DFT results

Li4AlTaO6 [Amm2], +1.5% biaxial strain in the (100) plane by DFT-PBEsol => hole effective mass m$_h$* harmonically averaged over directions 2.027 m0, strain-induced change in total energy 1.444 meV atom⁻¹, average in-plane stress (σ$_{xx}$ + σ$_{yy}$)/2 (tensile > 0) 1.818 GPa